DFT results

compound & symmetry & system & method & remark & result \\
\hline
orthorhombic SrMg$_{2}$O$_{3}$ & Immm & (010) slab, 6.2 Å thick & r2SCAN+D3(BJ)-ATM & - & electron affinity 1.48 eV \\
trigonal MgYAlGe$_{2}$ & P3m1 & - & PBEsol & - & density of states within about 0.2 eV of the Fermi level 0.175 states/eV per atom \\
pyrite-type PdN$_{2}$ & Pa$\bar{3}$ & Pd-site Cd, 6.25% Cd doping & r2SCAN & doubtful & change in volume per atom 1.795 % \\
orthorhombic CoGa$_{2}$ & Cmcm & (001) slab, 12.1 Å thick & HSE06 & - & work function 4.08 eV \\
tetragonal ScHfP$_{2}$ & I4$_{1}$/amd & (110) slab, 9.2 Å thick & PBEsol & - & calculated band gap 0.00 eV \\
Y3AsS2 & Immm & (100) surface, 5.9 Å film & rev-vdW-DF2 & - & density of states within about 0.2 eV of the Fermi level 0.456 states/eV per atom \\
rhombohedral CaMgSc$_{4}$O$_{8}$ & R3m & Sc-site Cd (4-fold site), 1/16 substitution & PBEsol & - & substitution energy 7.54 eV \\
orthorhombic Fe$_{2}$C & Pbcm & (010) slab, 9.7 Å thick & r2SCAN & - & net moment 1.36 μB/atom \\
TiS3 & P21/m & Mn substituting for S (site 1 of 3), 1 in 24 & HSE06 & - & calculated gap between filled and empty levels 0.699 eV; net spin moment of the cell 3 μB; largest spin moment on one atom 4.151 μB \\
tetragonal Ni$_{8}$Au & I4/mmm & - & r2SCAN & - & density of states within about 0.4 eV of the Fermi level 1.182 states/eV per atom; spin polarisation near the Fermi level -75.25 %; largest spin moment on one atom 0.804 μB \\
tetragonal USbBi & P4/nmm & - & PBEsol & - & density of states within about 0.4 eV of the Fermi level 2.249 states/eV per atom; largest spin moment on one atom 1.969 μB \\
trigonal Sn$_{5}$Ge$_{3}$Si$_{4}$ & P3m1 & Ge-site As (next to 3 Ge and 1 Sn), 1/9 substitution & r2SCAN & doubtful & substitution energy 0.26 eV \\
trigonal ordered Hf$_{0.25}$Zr$_{0.75}$P & P3m1 & neutral native P interstitial, 32-site supercell, all Δμ = 0 relative to the elemental phases & HSE06 & doubtful: it includes the strain energy of another functional's geometry & defect formation energy 3.33 eV \\
orthorhombic TaSi$_{3}$C$_{4}$ & Amm2 & neutral Si monovacancy (site 1 of 2), cell size N$_{atoms}$ = 32 & HSE06 & doubtful: the average over energy may be far from the value at the Fermi level itself, and can even change the other way & density of states within about 0.4 eV of the Fermi level 0.039 states/eV per atom \\
trigonal LaRh$_{2}$P$_{2}$ & P3$_{2}$21 & neutral H interstitial, 30-site supercell, all Δμ = 0 relative to the elemental phases & HSE06 & doubtful: it includes the strain energy of another functional's geometry & defect formation energy 0.48 eV \\
Mg6ZnGa & Amm2 & In substituting for Ga, 1 in 8 & optB86b-vdW & - & density of states within about 0.4 eV of the Fermi level 0.387 states/eV per atom \\